Compound	Symmetry	Functional	Result
ZrAl	P4/mmm	r2SCAN	principal component of the electric field gradient at the zirconium site 3.60 ×10²¹ V/m²; η$_{Q}$(Zr) 0.00; absolute value of the nuclear quadrupole coupling constant of zirconium 15.3 MHz; position of the highest-frequency peak in the zirconium NQR spectrum 4.59 MHz; principal component of the electric field gradient at the aluminum site -2.68 ×10²¹ V/m²; η$_{Q}$(Al) 0.00
K$_{2}$YGaCl$_{6}$	R3	r2SCAN+rVV10	principal component of the electric field gradient at the yttrium site 0.84 ×10²¹ V/m²; η$_{Q}$(Y) 0.00; principal component of the electric field gradient at the gallium site 0.72 ×10²¹ V/m²; η$_{Q}$(Ga) 0.00; absolute value of the nuclear quadrupole coupling constant of gallium 2.96 MHz; position of the highest-frequency peak in the gallium NQR spectrum 1.48 MHz
LaCu$_{2}$In$_{5}$	Immm	r2SCAN	principal component of the electric field gradient at the lanthanum site 4.41 ×10²¹ V/m²; η$_{Q}$(La) 0.81; absolute value of the nuclear quadrupole coupling constant of lanthanum 22.0 MHz; position of the highest-frequency peak in the lanthanum NQR spectrum 4.38 MHz; principal component of the electric field gradient at the copper site 0.84 ×10²¹ V/m²; η$_{Q}$(Cu) 0.46
orthorhombic Ag$_{8}$SiS$_{6}$	-	r2SCAN	principal component of the electric field gradient at the silicon site 0.59 ×10²¹ V/m²; η$_{Q}$(Si) 0.51
HfZrCo$_{2}$	Cmcm	r2SCAN	principal component of the electric field gradient at the hafnium site -0.55 ×10²¹ V/m²; η$_{Q}$(Hf) 0.29; absolute value of the nuclear quadrupole coupling constant of hafnium 45.0 MHz; position of the highest-frequency peak in the hafnium NQR spectrum 9.56 MHz; principal component of the electric field gradient at the zirconium site 0.24 ×10²¹ V/m²; η$_{Q}$(Zr) 0.71
FeNiGe	P2$_{1}$/m	r2SCAN	principal component of the electric field gradient at the iron site 3.99 ×10²¹ V/m²; η$_{Q}$(Fe) 0.47; principal component of the electric field gradient at the nickel site -3.47 ×10²¹ V/m²; η$_{Q}$(Ni) 0.23; absolute value of the nuclear quadrupole coupling constant of nickel 13.6 MHz; position of the highest-frequency peak in the nickel NQR spectrum 6.86 MHz
Hf2Rh	I4/mmm	r2SCAN	principal component of the electric field gradient at the hafnium site 8.05 ×10²¹ V/m²; η$_{Q}$(Hf) 0.00; absolute value of the nuclear quadrupole coupling constant of hafnium 656 MHz; position of the highest-frequency peak in the hafnium NQR spectrum 140 MHz; principal component of the electric field gradient at the rhodium site -1.57 ×10²¹ V/m²; η$_{Q}$(Rh) 0.00
C16H12N2NiO8S4	P-1	r2SCAN+rVV10	principal component of the electric field gradient at the nitrogen site 2.12 ×10²¹ V/m²; η$_{Q}$(N) 0.16; absolute value of the nuclear quadrupole coupling constant of nitrogen 1.05 MHz; position of the highest-frequency peak in the nitrogen NQR spectrum 0.827 MHz; principal component of the electric field gradient at the nickel site -13.4 ×10²¹ V/m²; η$_{Q}$(Ni) 0.04
KPbGeBr$_{5}$	C2/c	r2SCAN+rVV10	principal component of the electric field gradient at the germanium site -5.11 ×10²¹ V/m²; η$_{Q}$(Ge) 0.35; absolute value of the nuclear quadrupole coupling constant of germanium 24.2 MHz; position of the highest-frequency peak in the germanium NQR spectrum 3.99 MHz
BaSr$_{5}$Ag	P2$_{1}$/m	r2SCAN	principal component of the electric field gradient at the barium site -3.69 ×10²¹ V/m²; η$_{Q}$(Ba) 0.19; absolute value of the nuclear quadrupole coupling constant of barium 21.1 MHz; position of the highest-frequency peak in the barium NQR spectrum 10.6 MHz; principal component of the electric field gradient at the silver site -2.58 ×10²¹ V/m²; η$_{Q}$(Ag) 0.14
Ca$_{4}$CuAl$_{3}$	Pmm2	r2SCAN	principal component of the electric field gradient at the copper site -4.50 ×10²¹ V/m²; η$_{Q}$(Cu) 0.66; absolute value of the nuclear quadrupole coupling constant of copper 23.9 MHz; position of the highest-frequency peak in the copper NQR spectrum 12.8 MHz
Ti$_{3}$SnN$_{2}$	P6$_{3}$/mmc	r2SCAN	principal component of the electric field gradient at the tin site -26.9 ×10²¹ V/m²; η$_{Q}$(Sn) 0.00; principal component of the electric field gradient at the nitrogen site -0.17 ×10²¹ V/m²; η$_{Q}$(N) 0.00; absolute value of the nuclear quadrupole coupling constant of nitrogen 0.083 MHz; position of the highest-frequency peak in the nitrogen NQR spectrum 0.062 MHz